At the DFT (r2SCAN) level, the ScCoC2 (111) surface in P4/nmm (remark: on (111), nearest to Co and Sc) shows a kinetic barrier to dissociation of surface-bound NH3 with the r2SCAN meta-GGA of 0.86 eV and a r2SCAN transition-state energy for NH3 dissociation of -0.166 eV.